BaMg2Sb2 [C2/c, #15]
functional: revTPSS
computed energy band gap: 1.16 eV

Ba2CaB2Se4O2 [P-1, #2]
functional: PBEsol
computed energy band gap: 2.53 eV

SrBi2Se6 [P-31m]
functional: HISS
computed energy band gap: 0.00 eV

AuInPd [F-43m, #216]
functional: LDA
computed energy band gap: 0.00 eV

CsYBiH [P3m1, #156]
functional: SG4
computed energy band gap: 1.80 eV

ordered Si0.5Ge0.25Sn0.25 [R3m, #160]
functional: HSE06
computed energy band gap: 0.48 eV

BiSbNb2O8 [Cm, #8]
functional: HSE06
computed energy band gap: 3.30 eV

epsilon-Au3In, 3 GPa
functional: PBEsol
computed energy band gap: 0.00 eV

ordered Mg0.5Cd0.5Se0.75Te0.25 [Cm, #8]
functional: B1WC
computed energy band gap: 0.67 eV

In6P5As [P-4m2, #115]
functional: LDA
computed energy band gap: 0.17 eV

Ga6Se5S [P3m1, #156], +2.4% strain along the [1-100] axis, no transverse cell relaxation
functional: HSE06+D3(BJ)
computed energy band gap: 1.59 eV

MoIr2Zn [P4/mmm, #123]
functional: LDA (VWN)
computed energy band gap: 0.00 eV

rubidium hexafluorotantalate [Fm-3m, #225], +1% strain applied along the [001] axis
functional: WC
computed energy band gap: 6.58 eV

Zr2WNi [P4/mmm]
functional: HSE06
computed energy band gap: 0.00 eV

In2GaTeSe2 [P3m1, #156], +1.6% strain applied along the [11-20] axis
functional: HSE06+D3(BJ)
computed energy band gap: 0.71 eV

zinc oxide [P3m1, #156]
functional: M08-HX
computed energy band gap: 5.93 eV
experiment: ZnO (P63mc): band gap = 3.3 eV (298 K)

RbLuTe2 [P6_3/mmc, #194]
functional: LDA
computed energy band gap: 1.05 eV

ordered GaTe0.25Se0.5S0.25 [Pm, #6]
functional: HSE06+D3(BJ)
computed energy band gap: 1.43 eV

TiHfCN [I-4m2, #119]
functional: WC
computed energy band gap: 0.00 eV

Mg2SnGeSe6 [R3]
functional: LAK
computed energy band gap: 0.66 eV

AgMnInTe3 [P1, #1], -3% equibiaxial strain in (100)
functional: r2SCANh
computed energy band gap: 1.36 eV

Ca5AsP7 [Cm, #8]
functional: HSE06
computed energy band gap: 1.83 eV

scheelite strontium tungstate, +0.75% strain applied along the [110] axis
functional: optB86b-vdW
computed energy band gap: 4.50 eV

As3BN4 [P-43m, #215]
functional: rev-vdW-DF2
computed energy band gap: 0.00 eV